Calculated properties

Calculations on the reaction SnH2* → Sn* + H2(g) (elimination from an adsorbed fragment; the group's H leaves with one of its own H atoms) bridging neighbouring atoms of two dimers in one row (Ge and Ge) on otherwise hydrogen-covered silicon (001)-(2×1) surface with a germanium top layer (2.36 nm² surface cell) with transition-state theory on HSE06-D3(BJ)//r2SCAN+rVV10 with a ωB97M-V cluster correction (remark: not checked against measurements) yield a log10 of the rate constant in s⁻¹ at 400 °C of 0.2, a log10 of the rate constant in s⁻¹ at 600 °C of 3.2, a log10 of the rate constant in s⁻¹ at 800 °C of 5.2 and a log10 of the rate constant in s⁻¹ at 1000 °C of 6.5.
Calculations on the reaction Ge2H6(g) + H* → GeH3* + GeH4(g) (exchange with a surface group; the molecule's Ge atom gives one of its own H atoms to the leaving group, and takes the surface's) at a surface Si atom on H-terminated Si(001)-(2×1) under +3.0% in-plane strain (2.51 nm² surface cell) with transition-state theory on HSE06-D3(BJ)//r2SCAN+rVV10 (remark: not checked against measurements) yield a log₁₀ of the first-order rate constant for reaction from the adsorbed state, in s⁻¹, at 800 °C of 5.9 and a log₁₀ of the first-order rate constant for reaction from the adsorbed state, in s⁻¹, at 1000 °C of 7.1.
Calculations on the reaction OMe* + H* → MeOH (ligand's removal by adsorbed hydrogen; following MeOH → OMe* + H*) on pristine Ru(0001) surface (1.01 nm² surface cell) with transition-state theory on r2SCAN+rVV10 (remark: not checked against measurements) yield a log10 of the rate constant in s⁻¹ at 100 °C of -6.4, a log10 of the rate constant in s⁻¹ at 200 °C of -2.2, a log10 of the rate constant in s⁻¹ at 300 °C of 0.6 and a log10 of the rate constant in s⁻¹ at 400 °C of 2.6.
With transition-state theory on r2SCAN+rVV10, we obtain for the etch step *CoI + *I → CoI2(g) (the Co is an adatom, and takes I from the terrace) on I-covered Co(0001) (1.2 I atoms per nm² on the terrace) (0.84 nm² surface cell) (remark: not checked against measurements; the products lie above the transition state) a log10 of the rate constant for crossing the barrier (in s⁻¹) at 25 °C of 11.0, a log10 of the rate constant for crossing the barrier (in s⁻¹) at 250 °C of 11.5 and a log10 of the rate constant for crossing the barrier (in s⁻¹) at 600 °C of 11.8.
With transition-state theory on ωB97M-V//r2SCAN+rVV10, we obtain for the reaction O-Mo(NtBu)2(NMe2)* + H2O → O-Mo(NtBu)2(OH)* + HNMe2 (co-reactant's ligand exchange; following O-H* + Mo(NtBu)2(NMe2)2 → O-Mo(NtBu)2(NMe2)* + HNMe2; the grafted Mo is bonded to one O of the surface) on silanol-terminated SiO2(101) in the α-cristobalite structure, α_OH = 4.9 OH/nm² (single silanols only) (1.63 nm² surface cell) (remark: r2SCAN+rVV10 missed its lab check on barriers; the products lie above the transition state) a log₁₀ of the first-order rate constant for reaction from the adsorbed state, in s⁻¹, at 300 °C of 7.7 and a log₁₀ of the first-order rate constant for reaction from the adsorbed state, in s⁻¹, at 400 °C of 8.3.
Calculations on the reaction O-H* + AlMe2Cl → O-AlMeCl* + CH4 (first ligand exchange) on hydroxylated monoclinic HfO2(001), with 7.6 bridging OH per nm² (1.06 nm² cell) with transition-state theory on HSE06-D3(BJ)//r2SCAN+rVV10 (remark: r2SCAN+rVV10 missed its lab check on barriers) yield a log₁₀ of the first-order rate constant for reaction from the adsorbed state, in s⁻¹, at 100 °C of 7.5, a log₁₀ of the first-order rate constant for reaction from the adsorbed state, in s⁻¹, at 200 °C of 8.6, a log₁₀ of the first-order rate constant for reaction from the adsorbed state, in s⁻¹, at 300 °C of 9.4 and a log₁₀ of the first-order rate constant for reaction from the adsorbed state, in s⁻¹, at 400 °C of 9.9.
With transition-state theory on RPBE//r2SCAN+rVV10, we obtain for the reaction SiH2Cl* + H* → SiH2* + HCl(g) (elimination from an adsorbed fragment; the group's Cl leaves with the other site's H, and its Si atom bonds to that site) at two neighbouring top atoms (C-SiH2Cl and C-H) on (000-1)-oriented 4H-SiC with an otherwise H-saturated surface (0.98 nm² supercell) (remark: not checked against measurements) a log₁₀(k/s⁻¹) for barrier crossing at 1100 °C of 3.4, a log₁₀(k/s⁻¹) for barrier crossing at 1350 °C of 4.9 and a log₁₀(k/s⁻¹) for barrier crossing at 1600 °C of 6.0.
Calculations on the reaction H* + H* → H2(g) (recombinative desorption) at neighbouring atoms of two dimers in one row (Si-H and Si-H) on H-terminated Si(001)-(2×1) with one Ga atom in the nearest equivalent surface site not bonded to the reaction site (no hydrogen adsorbed on gallium, 2.36 nm^2 supercell) with transition-state theory on HSE06-D3(BJ)//r2SCAN+rVV10 (remark: r2SCAN+rVV10 missed its lab check on barriers) yield a log10 of the rate constant in s⁻¹ at 400 °C of -2.7, a log10 of the rate constant in s⁻¹ at 600 °C of 1.2, a log10 of the rate constant in s⁻¹ at 800 °C of 3.6 and a log10 of the rate constant in s⁻¹ at 1000 °C of 5.3.
Calculations on the etch step (*Ge)3GeH + H2O(g) + NH3(g) → (*Ge)3Ge(OH) + H2(g) + NH3(g) (H2O replacing H, with NH3 as the proton's relay) on (111) surface of germanium with every outermost atom terminated by a single hydrogen atom (1.25 nm² surface cell) with transition-state theory on HSE06-D3(BJ)//r2SCAN+rVV10 with a CCSD(T) cluster correction (remark: r2SCAN+rVV10 missed its lab check on barriers) yield a base-10 logarithm of the first-order rate constant in s⁻¹ for reaction of the adsorbed reactant at 25 °C of -17.2, a base-10 logarithm of the first-order rate constant in s⁻¹ for reaction of the adsorbed reactant at 250 °C of -5.4 and a base-10 logarithm of the first-order rate constant in s⁻¹ for reaction of the adsorbed reactant at 600 °C of 0.8.
With transition-state theory on HSE06-D3(BJ)//r2SCAN+rVV10, we obtain for the reaction O-H* + AlEt3 → O-AlEt2* + C2H6 (first ligand exchange) on hydroxylated α-Al2O3 substrate, (0001) face, bridging OH site density 15.3 nm⁻² (1.37 nm² surface cell) (remark: r2SCAN+rVV10 missed its lab check on barriers; a higher saddle may lie on the way) a log₁₀ of the first-order rate constant for reaction from the adsorbed state, in s⁻¹, at 100 °C of 4.4, a log₁₀ of the first-order rate constant for reaction from the adsorbed state, in s⁻¹, at 200 °C of 6.1, a log₁₀ of the first-order rate constant for reaction from the adsorbed state, in s⁻¹, at 300 °C of 7.3 and a log₁₀ of the first-order rate constant for reaction from the adsorbed state, in s⁻¹, at 400 °C of 8.1.
Calculations on the reaction O-H* + O-SiH(NMe2)2* → (O)2SiH(NMe2)* + HNMe2 (later ligand exchange; following O-H* + SiH(NMe2)3 → O-SiH(NMe2)2* + HNMe2; the grafted Si is bonded to one O of the surface) on OH-terminated amorphous InGaZnO4 (6.9 OH/nm²) (1.16 nm² surface cell) with transition-state theory on rev-vdW-DF2//r2SCAN+rVV10 (remark: r2SCAN+rVV10 missed its lab check on barriers; may be largely strain; one patch of a glass that a learned potential made) yield a log10 of the rate constant in s⁻¹ at 100 °C of -3.5, a log10 of the rate constant in s⁻¹ at 200 °C of 0.0, a log10 of the rate constant in s⁻¹ at 300 °C of 2.3 and a log10 of the rate constant in s⁻¹ at 400 °C of 3.9.
With transition-state theory on r2SCAN+rVV10, we obtain for the reaction O-H* + MoO2Cl2 → O-MoO2Cl* + HCl (first ligand exchange) on hydroxylated MgO(111), with 13.1 bridging OH per nm² (0.91 nm² cell) (remark: this method missed its lab check on barriers) a log₁₀ of the first-order rate constant for reaction from the adsorbed state, in s⁻¹, at 100 °C of 9.9, a log₁₀ of the first-order rate constant for reaction from the adsorbed state, in s⁻¹, at 200 °C of 10.5, a log₁₀ of the first-order rate constant for reaction from the adsorbed state, in s⁻¹, at 300 °C of 10.8 and a log₁₀ of the first-order rate constant for reaction from the adsorbed state, in s⁻¹, at 400 °C of 11.1.
With transition-state theory on rev-vdW-DF2//r2SCAN+rVV10, we obtain for the etch step *IrCl2 + *Cl → IrCl3(g) (the Ir is an adatom, and takes Cl from the terrace) on Cl-covered Ir(111) (3.9 Cl atoms per nm² on the terrace) (1.02 nm² surface cell) (remark: not checked against measurements; the products lie above the transition state) a log10 of the rate constant for crossing the barrier (in s⁻¹) at 25 °C of 2.9, a log10 of the rate constant for crossing the barrier (in s⁻¹) at 250 °C of 6.8 and a log10 of the rate constant for crossing the barrier (in s⁻¹) at 600 °C of 8.9.
With transition-state theory on ωB97M-V//r2SCAN+rVV10 with a CCSD(T) cluster correction, we obtain for the reaction N-H* + SiMe3Cl → N-SiMe3* + HCl (first ligand exchange) on NH2/NH-terminated β-Si3N4(0001) (6.0 NH2 nm⁻², 6.0 NH nm⁻²) (1.50 nm² surface cell) (remark: r2SCAN+rVV10 missed its lab check on barriers) a log₁₀ of the first-order rate constant for reaction from the adsorbed state, in s⁻¹, at 300 °C of 2.4 and a log₁₀ of the first-order rate constant for reaction from the adsorbed state, in s⁻¹, at 400 °C of 3.6.
With transition-state theory on rev-vdW-DF2//r2SCAN+rVV10, we obtain for the etch step *TaOF2 + *F → TaOF3(g) (the Ta is an adatom, and takes F from the terrace) on F-covered Ta(110) (3.3 F atoms per nm² on the terrace) (1.23 nm² surface cell) (remark: not checked against measurements; its electronic state is in doubt; the products lie above the transition state) a log10 of the rate constant for crossing the barrier (in s⁻¹) at 25 °C of 0.6, a log10 of the rate constant for crossing the barrier (in s⁻¹) at 250 °C of 5.9 and a log10 of the rate constant for crossing the barrier (in s⁻¹) at 600 °C of 8.8.
Calculations on the reaction Te (adatom) + P (top layer) → Te (top layer) + P (adatom) (an adatom's exchange into the top layer) on adsorbate-free GaP(110) (1.25 nm² surface cell) with transition-state theory on rev-vdW-DF2//r2SCAN+rVV10 (remark: not checked against measurements; a lower path may exist) yield a log10 of the rate constant in s⁻¹ at 400 °C of 0.0, a log10 of the rate constant in s⁻¹ at 550 °C of 2.3 and a log10 of the rate constant in s⁻¹ at 700 °C of 4.0.